DFT results

Compound  Case  Method  Remark  Result
the reaction CH3CHO* → CH3CO* + H* on Al/Cu-terminated η2-CuAl(001) (axes b < c < a)  -  rev-vdW-DF2  not checked against measurements  ΔE of reaction with adsorbates at infinite separation 0.47 eV
α-cristobalite SiO₂(101) with a single-silanol density of 4.9 nm⁻²  reaction La-O-H* + ZnEt2 → La-O-ZnEt* + C2H6 (next cycle's ligand exchange; following O-H* + LaCp3 → O-La(C5H5)2* + CpH and then O-La(C5H5)2* + H2O → O-La(C5H5)(OH)* + CpH and then O-La(C5H5)(OH)* + H2O → O-La(OH)2* + CpH; the grafted La is bonded to two O and two OH of the surface), 1.63 nm² supercell  RPBE//r2SCAN+rVV10  not checked against measurements; the starting surface has a lower form  net energy change from isolated reactants to isolated products -1.52 eV; energy of reaction with all products still adsorbed, relative to the isolated reactants -1.49 eV; desorption energy of the gas-phase product -0.03 eV